DFT results

Formula, Symmetry, Case, Theory, Bulk elastic modulus [GPa]
tetragonal HfTi5Fe4Cu2, I4/mmm, -, MACE-MPA-0 (machine-learned potential), 145
orthorhombic Ni3Fe, Pmmm, -, EAM (force field), 249
Au2Ag3, R-3m, -, EAM (force field), 122
cubic LuOH, F-43m, -, DFT-r2SCAN, 146
ReRuIr4, P2/m, -, PET-OMat-S (machine-learned potential), 324
tetragonal EuMnAlIn2, P4/mmm, -, DFT-PBEsol, 71
monoclinic Ga5Al3Sb5As3, Pm, -, PET-OMat-S (machine-learned potential), 47
rhombohedral Ti2Co3Cu, R-3m, -, PET-OMat-S (machine-learned potential), 172
monoclinic Na2ScSbSe4, P2/m, -, PET-OMat-S (machine-learned potential), 39
tetragonal Rb5AgO2Te, P4/mmm, on the lattice of Cs5AgO2Te, DFT-PBEsol, 11
rhombohedral La2CoAg, R-3m, -, PET-OMat-S (machine-learned potential), 41
rhombohedral Zr6Zn7, R-3m, -, DFT-PBEsol, 113